Task: estimate the r2SCAN+rVV10 result for RbReCl$_6$ (R$\bar{3}$, rhombohedral).
Answer: DOS at the Fermi level 0.42 per eV per atom

Q: What does r2SCAN shifted to the HSE06 gap give for YZr$_3$F$_{15}$ (C2/c, monoclinic)?
A: The photon energy at which the direct absorption coefficient reaches 1 μm⁻¹ is 8.25 eV, the calculated absorption edge offset above E$_g$ is 0.12 eV, the photon energy at which the direct absorption coefficient reaches 10 μm⁻¹ is 8.60 eV, the optical absorption coefficient for vertical transitions at a wavelength of 589 nm is 0.00 per μm and the maximum theoretical PV efficiency for a 0.5-micrometer-thick absorber (direct absorption only) is 0.0 %.

Q: What does r²SCAN give for YSc$_3$O$_6$ (P2$_1$/m, monoclinic)?
A: The hole effective mass at 32 degrees from the crystallographic c direction is 0.70 m₀, the hole effective mass along the b axis is 2.4 m₀ and the m$_h$ at 32° to the (100) plane normal is 4.4 m₀.

Task: estimate the r²SCAN result for SrCu$_2$Ga (Pmmn, orthorhombic).
Answer: unscreened free-carrier plasma energy ħω_p 4.70 eV, smallest principal Drude plasma energy ħω_p 1.93 eV, lowest plasmon energy ħω_pl 3.27 eV, above-plasmon transparency window width 0.00 eV, plasmonic figure of merit −ε′/ε″ at 633 nm 0.88 and fraction of incident sunlight absorbed by an opaque specimen 33 %

Q: What does r²SCAN give for TiVAs$_2$ (P$\bar{3}$m1, trigonal)?
A: The size of the V NMR quadrupolar coupling C$_Q$ is 2.57 MHz, the highest NQR transition frequency for V is 0.550 MHz, the V$_{zz}$(As) is 1.29 ×10²¹ V/m², the EFG asymmetry parameter η at the As site is 0.30, the size of the As NMR quadrupolar coupling C$_Q$ is 9.67 MHz and the highest NQR transition frequency for As is 4.91 MHz.

Task: estimate the r2SCAN+rVV10 result for TlAuCl$_2$ (R$\bar{3}$m, rhombohedral).
Answer: average volume per atom 31.5 A^3/atom

Task: estimate the r²SCAN result for Ba$_2$IrPd$_3$Sb$_4$ (P$\bar{4}$m2, tetragonal).
Answer: average volume per atom 24.3 A^3/atom

Q: What does r2SCAN shifted to the HSE06 gap give for KAgP$_2$O$_6$ (P2$_1$/c, monoclinic)?
A: The long-wavelength refractive index is 1.59, the high-frequency dielectric constant is 2.54, the n(589 nm) is 1.61, the birefringence in the long-wavelength limit is 0.023, the birefringence (λ = 589 nm) is 0.023 and the Abbe no. is 69.

Task: estimate the r2SCAN+U+rVV10 result for LiTl$_2$CrCl$_6$ (P$\bar{3}$m1, trigonal).
Answer: average Bader volume of Li 3.3 Å³, average Bader volume of Tl 30.5 Å³, average Bader volume of Cr 8.9 Å³ and average Bader volume of Cl 27.4 Å³

Q: What does r2SCAN+rVV10 give for Rb$_3$HCl$_2$ (P$\bar{3}$m1, trigonal)?
A: The electron density-of-states effective mass is 0.48 m₀, the effective density of states in the conduction band at room temperature is 8.4e+18 cm⁻³, the energy separation between the two lowest conduction bands is 1.20 eV, the hole effective mass m$_p$* is 8.4 m₀, the density-of-states mass m$_d$* for holes is 13 m₀ and the valence band effective density of states N$_v$ at room temperature is 1.2e+21 cm⁻³.

Q: What does r²SCAN give for ScIr$_2$Si$_4$ (Pnma, orthorhombic)?
A: The formation energy is -0.79 eV atom⁻¹.

Task: estimate the r²SCAN result for Sc2Ti2Ge2N (I4/mmm).
Answer: average net Bader charge per Sc atom 1.55 e, average net Bader charge per Ti atom 1.35 e, average net Bader charge per Ge atom -1.94 e and average net Bader charge per N atom -1.91 e

Q: What does r²SCAN give for LaYAuSi$_3$ (Fmmm, orthorhombic)?
A: The interband part of Im ε(ω) at a photon energy of 3 eV is 15 and the interband part of Im ε(ω) at a photon energy of 5 eV is 7.8.

Task: estimate the r²SCAN result for Ho$_3$CrB$_7$ (Cmcm, orthorhombic).
Answer: small-sphere absorption in water over the 400–700 nm range 13 μm²/μm³ and small-sphere absorption in water over the 700–1350 nm range 5.9 μm²/μm³

Q: What does r2SCAN+rVV10 give for C$_2$H$_5$Li$_2$NO$_6$S (Pna2$_1$, orthorhombic)?
A: The compression modulus is 37 GPa.

Q: What does r²SCAN give for LaScP (I4/mmm, tetragonal)?
A: The magnetization M is 0.00 μB per atom.

Q: What does r²SCAN give for Sr$_2$Ag$_6$Ga$_3$ (R$\bar{3}$c, rhombohedral)?
A: The V$_{zz}$(Sr) is 1.80 ×10²¹ V/m², the EFG asymmetry parameter η at the Sr site is 0.00, the size of the Sr NMR quadrupolar coupling C$_Q$ is 13.3 MHz, the highest NQR transition frequency for Sr is 2.22 MHz, the V$_{zz}$(Ag) is 10.4 ×10²¹ V/m² and the EFG asymmetry parameter η at the Ag site is 0.72.

Task: estimate the r²SCAN result for Y2TiPt4Ga3 (P-4m2).
Answer: free-carrier plasma frequency 2.84 eV, rms electron group velocity at E$_F$ 2.90 ×10⁵ m/s, product of resistivity and mean free path 19.3 ×10⁻¹⁶ Ω m², minimum plasma frequency 1.57 eV, ω$_p$,max 3.29 eV and electrical resistivity times electron mean free path (ρ·λ) for transport along the best axis 14.5 ×10⁻¹⁶ Ω m²

Q: What does r²SCAN give for Mg$_2$Pd$_8$Zn (P4/mmm, tetragonal)?
A: The partial DOS of Pd 4d states at E$_F$ per eV and Pd atom is 0.92 and the partial DOS of Zn 3d states at E$_F$ per eV and Zn atom is 0.005.

Task: estimate the r2SCAN+rVV10 result for C16H16 (P21/c).
Answer: formation energy -0.07 eV atom⁻¹

Q: What does r2SCAN+rVV10 give for C$_7$H$_5$MgNO$_5$ (P2$_1$/c, monoclinic)?
A: The C$_{44}$ is 17.4 GPa, the C$_{55}$ is 20.6 GPa, the C$_{66}$ is 7.6 GPa, the C$_{15}$ is 23.2 GPa, the C$_{25}$ is 0.7 GPa and the C$_{35}$ is 9.4 GPa.

Q: What does r2SCAN+rVV10 give for C$_2$H$_8$Br$_2$CdN$_4$S$_2$ (Pnma, orthorhombic)?
A: The formation energy is -0.40 eV atom⁻¹.

Task: estimate the r²SCAN result for Ta4NbRh5 (P4/mmm).
Answer: calculated band gap E$_g$ 0.00 eV

Q: What does r2SCAN+U+rVV10 give for Tl2FeCl4 (P21)?
A: The average net Bader charge per Tl atom is 0.77 e, the average net Bader charge per Fe atom is 1.29 e and the average net Bader charge per Cl atom is -0.71 e.